First-principles data

Task: estimate the HSE06 ΔSCF on r2SCAN+rVV10 geometries result for a surface Hf atom (bonded to 6 O, and to Cl of the adsorbate; 3.1 Å below the adsorbate-free surface's top heavy atom) beside intact adsorbed SiCl4 on amorphous HfO$_2$ with a surface OH density of 6.7 nm⁻² (surface coverage 0.84 nm⁻²) (remark: its lab check passed, but had no case like this; one small patch, and a learned potential made the glass; its calibration, in a metal, may not carry over; at best metastable, as a reacted form is lower; less sure for a transition metal in a compound).
Answer: core-level Hf 4f7/2 binding energy (from the vacuum level of the adsorbate-free surface, calibrated to one measured line) 21.10 eV

Task: estimate the HSE06 ΔSCF on r2SCAN+rVV10 geometries result for a Hf atom (bonded to 4 O, and to O of the surface) of intact adsorbed Hf(OMe)4 on amorphous SiO$_2$ with a surface OH density of 4.1 nm⁻² (surface coverage 0.69 nm⁻²) (remark: its lab check passed, but had no case like this; one small patch, and a learned potential made the glass; the surface is metastable, as it has a lower form; its calibration, in a metal, may not carry over; less sure for a transition metal in a compound).
Answer: core-level Hf 4f7/2 binding energy (from the vacuum level of the adsorbate-free surface, calibrated to one measured line) 22.02 eV